* MgCd2Zn3O6 [P31m]: DFT (PBE) electron effective mass 0.14 electron masses
* Ge2Bi2S5 [Cm]: DFT-LDA electron effective mass 0.19 electron masses
* SnGeSi4O12 [C2]: DFT (PBE) electron effective mass 0.63 electron masses
* In4Se3S [Pm]: DFT-LDA (remark: doubtful: the gap is so narrow that the bands may be inverted) electron effective mass 0.06 electron masses